Simulation summary

We ran DFT-LDA on Hf₂FeCd (P4/mmm, tetragonal) and found that its theoretical bandgap is 0.00 eV. When HfZr₂N (Immm, orthorhombic) is calculated with PET-OMat-S (machine-learned potential), the shear modulus (VRH average) is 36.96 GPa, the Young's modulus (Voigt–Reuss–Hill average) is 101.4 GPa, the polycrystalline Poisson's ratio ν (Hill average) is 0.371, the polycrystalline P-wave velocity is 4.582 km s⁻¹, the shear sound speed (polycrystalline) is 2.072 km s⁻¹ and the Debye temperature from elastic constants is 265.0 K. We ran MEAM (force field) on Fe₄Ni₅ (I4/mmm, tetragonal) and found that its volume is 11.4 Å3/atom. We ran r2SCAN meta-GGA on Pd₂AuGa (P4₂/mmc, tetragonal) and found that its volume is 15.5 Å3/atom. When Ge₂H₆Cl₅SeTa (Cmc2₁, orthorhombic) is calculated with r²SCAN+D3(BJ), the formation energy from the elements is -0.65 eV per atom. We ran MACE-MPA-0 (machine-learned potential) on Mn4Pd8MgGaBi2 (C2/m) (remark: without LO-TO splitting) and found that its highest-frequency Γ mode without LO–TO splitting is 270 cm⁻¹. When sulphur dioxide (Aea2, orthorhombic) (+1.6% strain along [100], no Poisson relaxation) is calculated with rev-vdW-DF2, the theoretical bandgap is 2.52 eV. When Zr₅W₂ (R3̄m, rhombohedral) is calculated with r2SCAN meta-GGA, the density is 9.437 g/cm^3, the average nearest-neighbor distance is 2.720 Å, the lattice parameter a is 4.957 Å, the lattice parameter c is 20.43 Å and the average Zr-site bond length (8 nearest neighbors) is 3.047 Å.